We ran r2SCAN+rVV10 on HfCp(NMe2)3 adsorbed on hydroxylated monoclinic HfO2(001), with 7.6 bridging OH per nm² (coverage 0.95 per nm², reacted: HfC11H24N3 (with H from the surface, on Hf and O)) (remark: not checked against measurements; other products may be lower) and found that its reactive adsorption energy from the gas (negative if exothermic) is -1.85 eV.